Computed values

PBE run on zinc-blende Si0.5Ge0.5 finished: calculated E_gap = 0.69 eV [expt.: Si0.5Ge0.5 (alloy, amorphous): optical gap 1.45 eV (film, hydrogenated a-Si,Ge:H, about 50 at.% Ge, glow discharge, Tauc plot)]
PBE run on α-cristobalite silicon dioxide (P41212, No. 92), neutral H_{i}, periodic cell with 24 atoms finished: largest displacement magnitude among host-lattice atoms = 0.034 Å
PBEsol run on hexagonal actinium nitride (AcN) (P63mc, No. 186), Si_{N}, 8.33% Si doping (remark: doubtful: a missing or small moment may come from starting with too little spin, or none) finished: density of states within about 0.4 eV of the Fermi energy = 0.381 states/eV per atom
SCAN run on CrPdO2 delafossite, neutral C_{i}, 28 atoms per supercell, pure elements as reference (remark: not the ground state; doubtful: it includes the strain energy of another functional's geometry) finished: defect formation enthalpy ΔHf = 2.51 eV
r2SCAN run on C54 TiSi2 (Fddd), (001) surface, 17.0 Å film finished: density of states within about 0.2 eV of the Fermi energy = 0.467 states/eV per atom
PBE run on trigonal WSeTe (P-3m1, No. 164), 2D form, 1-layer-thick film (remark: doubtful) finished: electron affinity = 3.14 eV
MACE-MPA-0+D3(BJ) (machine-learned potential) run on InGaSeTe (P3m1), N substituting for Se (next to 3 In), 1 in 8 finished: substitution energy E_sub = 2.37 eV
PBE run on orthorhombic FeMo (Cmme, No. 67), (010) facet, 4.2 Å thick finished: net spin moment = 1.16 μ_B/atom
rev-vdW-DF2 run on orthorhombic PdSr2O3 (Immm, No. 71), (001) facet, 12.7 Å thick finished: surface energy per unit area = 0.82 J/m²
LDA run on orthorhombic TiAg2BaS4 (I222, No. 23), neutral Ti_{Ag}, periodic cell with 32 atoms (remark: doubtful: the moment doesn't fit the electron count, so bands are partly filled on this k-mesh) finished: M_tot per cell = 2.838 μ_B, largest on-site spin moment = 0.898 μ_B
PET-OMat-S (machine-learned potential) run on B2 ruthenium aluminide (Pm-3m, No. 221), Au_{Ru}, 1/16 substitution finished: substitution energy E_sub = -0.37 eV
SevenNet-0+D3(BJ) (machine-learned potential) run on rhombohedral SbNbN2Cl2 (R3m, No. 160) finished: bulk modulus K = 44 GPa